DFT results

Crystal  Space group  Functional  Result
CsCl-type caesium auride  Pm-3m, no. 221  HSE06+D3  formation energy per atom -0.18 eV per atom
zinc selenite (ZnSeO3)  Pbca, no. 61  HSE06 hybrid DFT  calculated band gap Eg 5.76 eV